compound, space group, system, functional, remark, result
Ga-doped polar orthorhombic Hf0.5Zr0.5O2 (Pca2₁) with Ga on 6.25% of cation sites and charge-compensating vacancies on 1.56% of O sites, -, "(001) film, -1% epitaxial strain, one Hf15Zr15Ga2O63 SQS supercell", r²SCAN+rVV10, -, effective coordination of O atoms 3.4; average length of bonds to O 2.116 Å
gas-phase reaction Al(NMe2)(OH)2 → Al(NMe2)(OH) + OH, -, -, a collision-limit estimate on ωB97M(2)//PBE0-D3(BJ), not checked against measurements, "maximum possible log10 k∞ at 200 °C, k∞ in s⁻¹ -40.9; maximum possible log10 k∞ at 300 °C, k∞ in s⁻¹ -30.6; maximum possible log10 k∞ at 400 °C, k∞ in s⁻¹ -23.4"
reaction Co(CO)3(NO)* → Co(CO)3* + NO* on Co/Si-terminated CoSi(100) precovered with 6.8 Cl per nm², -, periodic surface cell of 1.17 square nanometres, r²SCAN+rVV10//rev-vdW-DF2, "the same calculation in rev-vdW-DF2 missed its lab check on clean surfaces' barriers; the surface itself rearranges; a bond is so stretched that an adsorbate may be little more than its pieces; the layer rearranges into a higher form than its reference, and a lower one may exist; the slab's lower magnetic state isn't used", Ea from the adsorbed reactant 1.41 eV
wurtzite AlN, -, "O_N-H_i associate, charge 0, Cs symmetry, local vibrational mode: the highest of 3", r²SCAN, -, H→D isotope shift of the defect's harmonic vibrational frequency -555.8 cm-1; ratio of harmonic wavenumbers before and after replacing the H atom in the defect with deuterium 1.399
the gas-phase dissociation ZrCp(NMe2)3⁺ → ZrCp(NMe2)2⁺ + NMe2, -, -, ωB97M-V//ωB97X-D3(BJ), not checked against measurements, dissociation energy (T = 0 K) 2.13 eV
wurtzite GaN with Sr on 4.17% of the cation sites and Si on 4.17% of the cation sites, -, "stress-free, one quasi-random Ga44Sr2Si2N48 cell", r²SCAN+rVV10, -, effective coordination of Ga atoms 4.0; average length of bonds to Ga 1.947 Å; effective coordination of Sr atoms 4.0; average length of bonds to Sr 2.350 Å; effective coordination of Si atoms 4.0; average length of bonds to Si 1.777 Å
WSi2, I4/mmm, "randomly placed Si atoms on W sites, 5.8 per 100 lattice sites, or 17% of the W sites", PBEsol, -, density ρ 8.68 g/cm^3; ΔV/V0 vs. the defect-free crystal with equal site count (uncertainty ≥ 0.5 percentage points) 1.7 %
gaseous MoH2(EtCp)2, -, -, PBE0-D3(BJ), -, closest molybdenum-carbon contact between central atom and ligand 2.225 Å; largest central-atom-to-ligand Mo-C bond distance 2.341 Å; center-to-ligand Mo-H distance 1.674 Å; IAO charge on the central Mo 0.65 e; Bader charge on the central Mo 1.29 e
"Y–Mo pair (neutral atoms, isolated)", -, "different orbitals for different spins, lowest state found", scalar-relativistic LDA, unlike r2SCAN's, twice the total spin projection (2S_z) at 0.35 Å 3
gaseous Zr(NEt2)⁻, -, "triplet, anion of: (diethylamido)zirconium", ωB97X-D3(BJ), -, Zr–N separation 2.081 Å
transformation of Ti(OH)3(NHTi(OH)3) into Ti(OH)3(OOH) and Ti(OH)3(NH2) by reaction with H2O2 under aqueous conditions, -, "un-ionized molecules at 1 M in pure water, without explicit solvation", ωB97M-V/C-PCM//B3LYP-D4, checked against only a few measurements, Gibbs free energy of reaction at 25 °C -84.4 kJ/mol
gas-phase reaction CFBr3⁻ → CBr3 + F⁻, -, -, ωB97M-V//ωB97X-D3(BJ), not checked against measurements, dissociation energy (T = 0 K) 2.48 eV